[PET-MAD-S 1.6 (machine-learned potential)] GeSnSTe [P4/mmm]: enthalpy of formation = -0.07 eV atom⁻¹
[LDA] GaSbSeTe2 [C2/m, #12]: enthalpy of formation = -0.19 eV atom⁻¹
[r²SCAN] CdMnSSe [R3m, #160] (remark: not the ground state; doubtful: it includes the strain energy of another functional's geometry): enthalpy of formation = -0.81 eV atom⁻¹
[PBE] Ni4AlSi3 [Pmc21]: enthalpy of formation = -0.50 eV atom⁻¹
[PBEsol] MgAl2HfO6 [Imm2, #44]: enthalpy of formation = -3.12 eV atom⁻¹
[PBE] HfGe4SiN8 [C2/m, #12] (remark: doubtful: it includes the strain energy of another functional's geometry): enthalpy of formation = -0.25 eV atom⁻¹
[RPBE] In2CS [R-3m, #166] (remark: doubtful: it includes the strain energy of another functional's geometry): enthalpy of formation = 0.49 eV atom⁻¹
[PET-MAD-S 1.6 (machine-learned potential)] HfTaCN [P4/mmm, #123]: enthalpy of formation = -1.26 eV atom⁻¹
[rSCAN] CuTlSSe [Pmm2, #25] (remark: doubtful: it includes the strain energy of another functional's geometry): enthalpy of formation = -0.32 eV atom⁻¹
[PBEsol] TiGeO4 [F-43m, #216] (remark: doubtful: it includes the strain energy of another functional's geometry): enthalpy of formation = -2.29 eV atom⁻¹
[MACE-MPA-0 (machine-learned potential)] spinel Sn3N4 [Fd-3m]: enthalpy of formation = 0.12 eV atom⁻¹
[AM05] RuPtGeSi [Pmn21] (remark: doubtful: it includes the strain energy of another functional's geometry): enthalpy of formation = -0.58 eV atom⁻¹
[rSCAN] TiWCN [P3m1, #156] (remark: doubtful: it includes the strain energy of another functional's geometry): enthalpy of formation = -0.61 eV atom⁻¹
[PET-OMat-S (machine-learned potential)] CoCu2In [P4mm]: enthalpy of formation = 0.16 eV atom⁻¹
[PET-MAD-S 1.6 (machine-learned potential)] TaNbAsP [Imm2, #44]: enthalpy of formation = -0.88 eV atom⁻¹
[PBEsol] InGaAsP [Cm, #8]: enthalpy of formation = -0.24 eV atom⁻¹
[BLYP] Ca2CdNiO6 [P4/mmm, #123] (remark: doubtful: it includes the strain energy of another functional's geometry): enthalpy of formation = -1.41 eV atom⁻¹
[revTPSS] zinc metasilicate (ZnSiO3) [C2/m, #12] (remark: doubtful: it includes the strain energy of another functional's geometry): enthalpy of formation = -2.06 eV atom⁻¹ [observed: ZnSiO3 (phase not stated): formation enthalpy = -1260 kJ/mol (298 K)]
[r²SCAN] Zr2PdNi [P4/mmm, #123] (remark: doubtful: it includes the strain energy of another functional's geometry): enthalpy of formation = -0.46 eV atom⁻¹
[PBEsol] Pt7Au [Fm-3m] (remark: doubtful: it includes the strain energy of another functional's geometry): enthalpy of formation = 0.05 eV atom⁻¹
[PET-OMat-S (machine-learned potential)] WMoSe4 [P-3m1, #164] (remark: doubtful: it includes the strain energy of another functional's geometry): enthalpy of formation = -0.60 eV atom⁻¹
[PBEsol] manganese monogermanide (MnGe) [P213, #198]: enthalpy of formation = -0.19 eV atom⁻¹
[PBEsol] Ga4AlNP4 [R3m, #160]: enthalpy of formation = -0.39 eV atom⁻¹
[PBE] Sn2HfTiO6 [Amm2]: enthalpy of formation = -2.40 eV atom⁻¹
[PBE] Mg3Cu4O7 [R3m, #160]: enthalpy of formation = -1.37 eV atom⁻¹
[PBE] PbSnSSe [P4/mmm, #123]: enthalpy of formation = -0.48 eV atom⁻¹
[MS2] NbHf7Si8 [Pmmm, #47] (remark: doubtful: it includes the strain energy of another functional's geometry): enthalpy of formation = -0.36 eV atom⁻¹
[PBEsol] Na4ZnPAs [R3m, #160]: enthalpy of formation = -0.37 eV atom⁻¹
[MACE-MPA-0+D3(BJ) (machine-learned potential)] Hf5S9Se [P3m1, #156]: enthalpy of formation = -1.67 eV atom⁻¹
[PBE+U] AgPd2CrO4 [C2/c]: enthalpy of formation = -0.98 eV atom⁻¹
[PBEsol] PtPdGeSi [P4mm, #99]: enthalpy of formation = -0.51 eV atom⁻¹
[PBE] Fe2Ni [Fd-3m, #227]: enthalpy of formation = 0.17 eV atom⁻¹